{"compound": "CoPd₃Si₈", "space_group": "No. 221", "method": "AM05", "theoretical electronic band gap [eV]": 0.00}
{"compound": "ordered Mg₀.₂₅Hg₀.₂₅Zn₀.₅Se", "space_group": "No. 156", "system": "fixed MgHgZn₂S₄ cell", "method": "AM05", "theoretical electronic band gap [eV]": 0.83}
{"compound": "NiSbSe", "space_group": "No. 31", "system": "fixed CuSbSe cell", "method": "rev-vdW-DF2", "theoretical electronic band gap [eV]": 0.00}
{"compound": "Cs2RbTlPd2S4", "space_group": "Cm", "system": "+2.25% shear strain between [001] and [010]", "method": "HSE06", "theoretical electronic band gap [eV]": 2.20}
{"compound": "Mg2AuZn3", "space_group": "R-3m", "method": "AM05", "theoretical electronic band gap [eV]": 0.00}
{"compound": "Zr₄Ga₂CN", "space_group": "No. 164", "method": "SCAN+rVV10", "theoretical electronic band gap [eV]": 0.00}
{"compound": "ZrTa", "space_group": "No. 129", "method": "PBEsol", "theoretical electronic band gap [eV]": 0.00}
{"compound": "AgHgSc₂Au₄Si₄", "space_group": "No. 44", "method": "HSE06", "theoretical electronic band gap [eV]": 0.00}
{"compound": "D022 VPd₃", "space_group": "No. 139", "system": "biaxial ε∥ = +1%, (001) plane", "method": "LDA (VWN)", "theoretical electronic band gap [eV]": 0.00}
{"compound": "Mg₂BN₂Br", "space_group": "No. 15", "system": "at p = 4 GPa", "method": "LDA", "theoretical electronic band gap [eV]": 3.41}
{"compound": "LuCo₂Ge₂", "space_group": "No. 139", "system": "-1.5% [001] uniaxial strain", "method": "MS-B86bl", "theoretical electronic band gap [eV]": 0.00}
{"compound": "ordered In₀.₅Ga₀.₂₅Al₀.₂₅N", "space_group": "No. 156", "method": "BEEF-vdW", "theoretical electronic band gap [eV]": 0.44}